| compound | symmetry | case | method | work function Φ [eV] |
|---|---|---|---|---|
| V6Ga2C | I4/mmm | (101) surface, 13.2 Å film | GGA-PBEsol | 4.37 |
| tetragonal Al5Co4V | P4/mmm | (110) face, t_film = 7.9 Å | SCAN+rVV10 | 4.85 |